[harmonic transition-state theory on r²SCAN+rVV10//rev-vdW-DF2] ring cleavage of surface-bound cyclo[C(C)CCHCHCHCH] to give the open-chain species CCHCHCHCHCC* on Mo(110) (remark: the same calculation in rev-vdW-DF2 missed its lab check on barriers): log10 of the forward rate constant in s⁻¹ (200 °C) = 4.2, log10 of the forward rate constant in s⁻¹ (300 °C) = 5.8, log10 of the forward rate constant in s⁻¹ (400 °C) = 6.9, log10 of the backward rate constant in s⁻¹ (300 °C) = -2.4
[harmonic transition-state theory on rev-vdW-DF2] elementary step CCHCHCHC* + * → CHCHC* + CHC* on Ru(0001) (remark: this method missed its lab check on barriers): log10 of the forward rate constant in s⁻¹ (200 °C) = -4.0, log10 of the forward rate constant in s⁻¹ (300 °C) = -1.0, log10 of the forward rate constant in s⁻¹ (400 °C) = 1.1, log10 of the backward rate constant in s⁻¹ (300 °C, per site at unit coverages) = 3.0